{"compound": "InCuS2", "space_group": "No. 33", "method": "HSE06 with spin–orbit coupling", "intrinsic S at T = 900 K (DOS scattering model) [μV/K]": -664}